DFT results

gas-phase dissociative electron attachment e⁻ + Ge(O)Me2 → Ge(O)Me⁻ + CH3
functional: r2SCAN-D4//ωB97X-D3(BJ)
remark: not checked against measurements
thermochemical threshold at 0 K: 0.67 eV

gas-phase dissociative ionization e⁻ + Ni(MeCp)F → NiF⁺ + MeCp + 2 e⁻
functional: B2GP-PLYP-D3(BJ)//ωB97X-D3(BJ)
remark: not checked against measurements
thermochemical threshold at 0 K: 12.72 eV

gas-phase dissociative ionization e⁻ + OEt → HCHO⁺ + CH3 + 2 e⁻, parent molecule: ethoxyl radical
functional: CCSD(T)//ωB97X-D3(BJ)
remark: not checked against measurements; a structure keeps a stray imaginary mode
thermochemical threshold at 0 K: 11.31 eV

the gas-phase dissociative ionization e⁻ + GaCl3(NMe3) → GaCl3 + NMe3⁺ + 2 e⁻
functional: B2GP-PLYP-D3(BJ)//ωB97X-D3(BJ)
remark: not checked against measurements
thermochemical threshold at 0 K: 9.47 eV

gas-phase EI fragmentation LaFCl2 + e⁻ → [LaFCl]⁺ + Cl + 2e⁻
functional: CCSD(T)//ωB97X-D3(BJ)
remark: not checked against measurements
thermochemical threshold at 0 K: 11.08 eV

gas-phase dissociative electron attachment e⁻ + AlMe → Al + CH3⁻
functional: B2GP-PLYP-D3(BJ)//ωB97X-D3(BJ)
remark: not checked against measurements
thermochemical threshold at 0 K: 3.01 eV

AlCl(PH3)⁻ + Cl dissociation channel of electron attachment to an isolated AlCl2(PH3) molecule
functional: ωB97M-V//ωB97X-D3(BJ)
remark: not checked against measurements
thermochemical threshold at 0 K: 3.19 eV

gas-phase ion-pair formation e⁻ + Hf(MeCp)Me(OMe) → Hf(MeCp)Me⁺ + OCH3⁻ + e⁻
functional: PBE0-D3(BJ)//ωB97X-D3(BJ)
remark: not checked against measurements
thermochemical threshold at 0 K: 9.53 eV